Calculated properties

1. Ru (Fm-3m), under equibiaxial tensile strain in the (100) plane, relaxed along the normal: r2SCAN (remark: run without spin, though a magnetic state lies lower at the highest stress; past the first instability in r2SCAN) stored elastic energy when biaxially strained by 13% 518.8 meV atom⁻¹, stored elastic energy when biaxially strained by 14% 522.4 meV atom⁻¹
2. Pd2Si (P-62m), Fe2P-type structure, in tension along [10-10], other stresses relaxed: r2SCAN (remark: past the first instability in r2SCAN) stored elastic energy at 20% elongation 120.4 meV atom⁻¹, stored elastic energy at 22.5% elongation 143.1 meV atom⁻¹, stored elastic energy at 25% elongation 165.7 meV atom⁻¹, stored elastic energy at 27.5% elongation 188.0 meV atom⁻¹, stored elastic energy at 30% elongation 210.1 meV atom⁻¹, stored elastic energy at 32.5% elongation 232.2 meV atom⁻¹